Calculated properties

LaMnSiF [R-3m, rhombohedral] by DFT-r2SCAN -> minimum matching area on Fe(001) within 2% lattice mismatch 222 Å², ε_misfit on Fe(001) (best simple lattice match) 25.0 %